DFT results

Q: What does PBE+U give for Ba3RuMnO7 in I4mm, no. 107?
A: The cell volume per atom is 14.7 Å³/atom.

Task: estimate the MACE-MPA-0 (machine-learned potential) result for spinel CdIn2Se4 in Fd-3m, no. 227.
Answer: cell volume per atom 27.6 Å³/atom

Q: What does revPBE give for In2AlSbAs2 in P3m1, no. 156 (+1.6% isotropic strain within the (0001) plane)?
A: The lowest q = 0 optical phonon frequency ν_opt (minus sign if imaginary) is 35.84 cm⁻¹.

Q: What does DFT-r2SCAN give for ThTi2O6 in C2/m, no. 12?
A: The formation energy per atom is -3.62 eV per atom.
As measured, ThTi2O6 (C2/m) has a formation enthalpy of -3095 kJ/mol (brannerite, drop solution calorimetry).